With RPBE, we obtain for NH2 on Pt(111) bearing a (2×2) quarter layer of O at fcc sites (molecular adsorption, coverage 0.94 nm⁻²) a shortest bond from adsorbate N to surface Pt of 2.08 Å.